First-principles data

When iron tungsten oxide (Fe2WO6) (Cmc21, no. 36) is calculated with r²SCAN+U, the bulk elastic modulus is 46 GPa. When copper zinc gallium telluride (CuZn2GaTe4) (I-42m, no. 121) is calculated with r²SCAN+rVV10, the bulk elastic modulus is 55 GPa. We ran r²SCAN+rVV10 on SrCd2Sb2 (P-3m1) and found that its bulk elastic modulus is 45 GPa. When vanadium nickel boride (V3Ni20B6) (Fm-3m, no. 225) is calculated with r²SCAN, the bulk elastic modulus is 257 GPa. When manganese germanide (Mn8Ge) (I4/mmm, no. 139) is calculated with r²SCAN, the bulk elastic modulus is 79 GPa. When V2NbC2Se2 (P-3m1, no. 164) is calculated with r²SCAN, the bulk elastic modulus is 67 GPa. When magnesium osmium oxide (MgOs2O6) (P42/mnm, no. 136) is calculated with r²SCAN, the bulk elastic modulus is 218 GPa. We ran r²SCAN on hafnium cadmium boride (Hf3CdB4) (P-6m2, no. 187) and found that its bulk elastic modulus is 171 GPa. When magnesium manganese vanadium oxide (MgMnVO3) (P3m1, no. 156) is calculated with r²SCAN, the bulk elastic modulus is 173 GPa. We ran r²SCAN on lanthanum hafnium oxide (La2HfO5) (P21/c, no. 14) and found that its bulk elastic modulus is 149 GPa. We ran r²SCAN on manganese scandium oxide (MnScO3) (R3m, no. 160) and found that its bulk elastic modulus is 192 GPa. We ran r²SCAN on NiPd2 (I4/mmm) and found that its bulk elastic modulus is 188 GPa. We ran r²SCAN on the Co-Rh-Pt compound Co6RhPt (P4/mmm, no. 123) and found that its bulk elastic modulus is 211 GPa. We ran r²SCAN+rVV10 on PO2 (R3m, no. 160) and found that its bulk elastic modulus is 54 GPa. When CuAl2O4 (I41/amd) is calculated with r²SCAN+U, the bulk elastic modulus is 206 GPa. We ran r²SCAN on ordered Rb0.5Li0.5O (C2/m, no. 12) and found that its bulk elastic modulus is 44 GPa.